Calculated properties

Task: estimate the GGA-PBEsol result for a Bi<sub>Ge</sub> center in ZrGeO<sub>4</sub> [C2/c] (on 1 of 4 sublattice sites) (remark: doubtful: it relaxed to a cell whose proportions differ from the given one's by over 8%).
Answer: total spin moment m<sub>s</sub> of the cell 0.764 μ_B and maximum atom-resolved spin moment 0.148 μ_B

Task: estimate the DFT-LDA result for MoRu<sub>2</sub>Al [P4/mmm].
Answer: DOS within ~0.2 eV of E<sub>F</sub> 0.586 states/eV per atom and Fermi-surface average of v<sub>F</sub> 4.901 10⁵ m/s

Task: estimate the MS0 result for Mg<sub>2</sub>Zn<sub>5</sub>CdSe<sub>8</sub> [P-42m] (middle pair) (remark: doubtful: it includes the strain energy of another functional's geometry).
Answer: energy change ΔE on forming the pair from isolated defects -0.107 eV

Q: What does r2SCAN+rVV10 give for an isolated sheet of NbSe<sub>2</sub>I<sub>2</sub> [C2/m] (2-layer)?
A: The ionization potential is 5.39 eV.

Q: What does vdW-DF2 give for UBiTe (100) [P4/nmm] (film thickness 8.7 Å)?
A: The workfunction is 4.39 eV.

Task: estimate the HSE result for a neutral Mg vacancy in MgPd4Zn3 [P4/mmm] (32-atom cell).
Answer: DOS within ~0.4 eV of E<sub>F</sub> 0.186 states/eV per atom

Q: What does GGA-PBEsol give for a Cu<sub>Ru</sub> center (site 2 of 5) in Ru<sub>5</sub>Ni<sub>3</sub> [P3m1] (5% Cu-doped) (remark: doubtful)?
A: The total spin moment m<sub>s</sub> of the cell is 1.469 μ_B.

Q: What does GGA-PBEsol give for HfRhCuZn [F-43m]?
A: The ΔH<sub>f</sub> is -0.41 eV/atom.